Calculated properties

crystal, system, method, remark, binding energy Eb of the aluminum 2p3/2 level with respect to the vacuum level of the surface without adsorbates (calibrated to one measured line) [eV]
bare α-Al2O3(1-102), "surface Al atom (bonded to 5 O, and to O of the adsorbate; 0.2 Å below the adsorbate-free surface's top heavy atom) beside intact adsorbed MeOH, coverage 0.82 per nm²", HSE06 ΔSCF on r2SCAN+rVV10 geometries, "its calibration, in a metal, may not carry over", 79.19